Calculated properties

compound, space group, case, measured, theory, remark, result
CsIrSe₂, R3m, -, -, r2SCAN meta-GGA, -, hole conductivity effective mass (directional harmonic mean) 0.847 m₀
MgNi₂Al, P4/mmm, +2.25% uniaxial strain along [110], -, AM05, -, calculated band gap 0.00 eV
Sr₂CaMg₃, P4/mmm, -, -, HSE12, -, calculated band gap 0.00 eV
spinel magnesium orthosilicate, -, +3% biaxial strain in the (110) plane, "unstrained Mg2SiO4 (forsterite, Pnma): static permittivity 6.2 (298 K)", r2SCAN+D4, -, low-frequency dielectric constant 8.4
Cu₇Si, Fm-3m, -0.5% uniaxial strain along [110], -, r2SCAN meta-GGA, -, "density of electronic states g(E) within roughly 0.2 eV on either side of the Fermi level 0.254 states/eV per atom; elastic strain energy 0.164 meV/atom; uniaxial stress (+ tensile, − compressive) -0.912 GPa"
Li4HF3, Pm-3m, +1.5% shear strain between [110] and [001], -, r2SCAN meta-GGA, -, elastic strain energy 0.352 meV/atom; tangential stress 0.941 GPa
La₃FeO, Pm-3m, -, -, r2SCAN meta-GGA, -, density of electronic states g(E) within roughly 0.4 eV on either side of the Fermi level 1.182 states/eV per atom; spin polarization near the Fermi level -22.34 %; largest local spin magnetic moment μ_spin 3.480 μB
Y₃CuZn₂, P-3m1, -, -, PET-OMAD-S (machine-learned potential), -, bulk modulus K 64 GPa
calcium trisulfide, Aea2, on the lattice of SrS3, -, HSE06 hybrid DFT, without LO-TO splitting, top zone-centre optical mode 511 cm^-1
Zr₂TiS₃Se₃, P3m1, -, -, rVV10, -, calculated band gap 0.23 eV
AuAgCl6, P312, -, -, DFT-LDA, without LO-TO splitting, top zone-centre optical mode 291 cm^-1
Sn6SiO8, F-43m, -, -, sX-LDA, -, calculated minimum direct band gap 2.188 eV
MgMnC₂O₆, R-3, "-1.5% biaxial strain in the (10-10) plane, other dimensions held", -, DFT (PBEsol), -, softest optical mode frequency at q = 0 (negative if unstable) 169.3 cm^-1
Zn₇S₅Te₂, R3m, -, -, Stillinger-Weber (force field), -, elastic constant C44 26.39 GPa; Poisson's ratio (Voigt–Reuss–Hill average) 0.346; polycrystalline P-wave velocity 5.800 km s⁻¹; polycrystalline shear wave velocity 2.811 km s⁻¹; θ_D from the mean sound velocity 333.1 K
Sc6In2O, Fm-3m, -, -, r2SCAN meta-GGA, -, atomic volume 20.2 Å³ per atom
AuRhSe₂, R-3m, -, -, r2SCAN meta-GGA, -, E_f -0.38 eV atom⁻¹